According to PBEsol (partly with r²SCAN force constants) + T-matrix and Boltzmann transport, a Ca-on-Ga substitution (Ca_Ga) in beta-gallium oxide (Ga_oct site, charge state -1, n_def = 1 × 10²⁰ cm⁻³, scattering by free carriers not included, isotropic average) (remark: the same calculation in r2SCAN missed its lab check on dopants that give free carriers; the defect's scattering is probably a little low; probably a little high, from the phonon mesh) has a relative lowering of the 300 K lattice thermal conductivity of 11 % and a defect contribution to the thermal resistivity at 300 K of 7.1 m K/kW.
According to PBEsol (partly with r²SCAN force constants) + T-matrix and Boltzmann transport, a C-on-Sn substitution (C_Sn) in rutile tin dioxide (space group P4_2/mnm) (uncharged, C shifted off its lattice site, akin to an interstitial next to a vacancy, 1E20 defects per cm³, mean over directions) (remark: the same calculation in r2SCAN missed its lab check) has a relative lowering of the 300 K lattice thermal conductivity of 48 % and a defect contribution to the thermal resistivity at 300 K of 24 m K/kW.
According to PBEsol (partly with r²SCAN force constants) + T-matrix and Boltzmann transport, a F-on-O substitution (F_O) in baddeleyite (zirconia) (three-coordinate oxygen site, charge state +1, defect density 1 × 10^20 cm^-3, without electron-phonon scattering, orientationally averaged) (remark: the same calculation in r2SCAN missed its lab check on dopants that give free carriers; the defect's scattering is probably a little low; the host's anharmonic force constants fit less well than usual) has a relative lowering of the 300 K lattice thermal conductivity of 3.2 % and a defect contribution to the thermal resistivity at 300 K of 3.0 m K/kW.
According to PBEsol (partly with r²SCAN force constants) + T-matrix and Boltzmann transport, an As-on-Ga substitution (As_Ga) in wurtzite gallium nitride (uncharged defects at 1E20/cm3, mean over crystal directions) (remark: the same calculation in r2SCAN missed its lab check) has a relative lowering of the 300 K lattice thermal conductivity of 55 % and a defect contribution to the thermal resistivity at 300 K of 5.4 m K/kW.